Simulation summary

GLLB-SC run on orthorhombic SnCdO2 (Aem2, #39) finished: theoretical band gap = 1.42 eV
HSE06@PBE run on orthorhombic PbAl2ZrO6 (Imm2, #44) finished: theoretical band gap = 3.93 eV
DFT (PBEsol) run on cubic AlBiO3 finished: theoretical band gap = 1.52 eV
HSEsol run on monoclinic ordered Zr0.25Ti0.75O2 (P2, #3), external pressure of 15 GPa finished: theoretical band gap = 4.11 eV
PBE0 run on monoclinic TiSi3O8 (C2/m, #12) finished: theoretical band gap = 4.31 eV
HSE06@PBE run on hexagonal Tl3Br2I (P-6m2, #187) finished: theoretical band gap = 2.18 eV
DFT (PBEsol) run on tetragonal InAlO3 (I4/mcm, #140) finished: theoretical band gap = 0.82 eV
DFT (r2SCAN) run on orthorhombic LaPdFeGe2 (F222, #22), -2.4% isotropic strain within the (001) plane finished: theoretical band gap = 0.00 eV